- Mg4P6ON12 (I-43m): r2SCAN meta-GGA effective LO phonon energy ħω_LO 100 meV
- ZrNiAl-type LaPdSn: r2SCAN meta-GGA resistivity ρ at 300 K 47.0 μΩ·cm